According to r2SCAN, substitutional P on the B site in c-BN (charge +2) has a d(P–N) for the 4 closest N atoms of 1.62 Å and a radial force constant k$_{r}$ between P and each of its 4 nearest N neighbours of 24.2 eV/Å².
According to HSE06, P on In's site in wurtzite InN (space group P63mc) (charge +2) has a distance between P and its nearest N neighbour of 1.71 Å, a spring constant for stretching between phosphorus and the closest nitrogen atom of 10.6 eV/Å², a d(P–N) for the 2nd–4th nearest N atoms of 1.71 Å and a P–N stretching force constant for the 2nd to 4th nearest N atoms of 9.8 eV/Å².